Computed values

According to r2SCAN, an O atom (bonded to 2 In, 1 Ga and 1 Zn; to 2 In and 1 Ga without the defect; 3.58 Å from the defect) at interstitial H (charge +1; as a hydroxyl; nearest metals In at 2.6 Å, In at 2.7 Å, Zn at 3.0 Å, Zn at 3.6 Å and Zn at 3.8 Å) in low-density non-crystalline InGaZnO4 (mass density 4.75 g/cm³) (remark: not checked against measurements; a learned potential made the glass; without the cell's charged background, about 0.2 eV higher per unit of positive charge; with the core hole its sign may differ) has a ΔEB(O 1s, initial state) with respect to the pristine-film O average of 0.38 eV and an initial-state O 1s core-level shift (CLS) from the same atom's binding energy in the pristine structure of 0.93 eV.